Simulation summary

Calculations on calcite-type VBO3 (r2SCAN+U relaxed structure) with HSE06 hybrid DFT yield a calculated band gap of 2.82 eV.